Simulation summary

hexagonal In₂GaAs₃ (space group P6₃mc), +1% biaxial strain in the (0001) plane, other dimensions held by DFT-LDA → calculated Eg 0.00 eV
SbFeO2F2 (space group C2/c), +1% biaxial strain in the (100) plane by DFT-LDA (remark: doubtful: the k-points may have missed a band edge, or a crossing of bands) → calculated Eg 0.71 eV
Sn2HgSeTe2 (space group P-3m1), -1.5% biaxial strain in the (0001) plane by revPBE → calculated Eg 0.00 eV
MnFe7 (space group P2/m), +3% biaxial strain in the (001) plane, other dimensions held by DFT-LDA → calculated Eg 0.00 eV
trigonal Y₃Al₂InN₆ (space group P31m) by GGA-PBEsol → calculated Eg 1.19 eV
orthorhombic Ca₂LaTaO₆ (space group Pmm2), on the lattice of Pb2LaTaO6 by HSE06 hybrid DFT → calculated Eg 3.65 eV
Nb2SSe3 (space group P-3m1) by LDA+SOC → calculated Eg 0.00 eV
trigonal GaAl₂PAs₂ (space group P3m1), +1.5% biaxial strain in the (0001) plane by GW (G₀W₀@PBE) → calculated Eg 1.50 eV